Computed values

| Compound | Case | Functional | Remark | Harmonic wavenumber [cm-1] |
|---|---|---|---|---|
| SiO2(101) (α-cristobalite, 4.9 single silanols/nm²) | band of the Si-O stretch of OH bonded to Si (mixed with the bend of OH bonded to Si; motion of the slab's own bonds; the higher in wavenumber of 2 such; one mode per cell) at the reacting site before the step O-MoOCl3* + H2S → O-MoOCl2(SH)* + HCl (earlier: MoOCl4 binds at O-H and loses Cl as HCl), 1.6 nm² supercell | r2SCAN+rVV10 | such values missed their lab check in r2SCAN+rVV10 | 941 |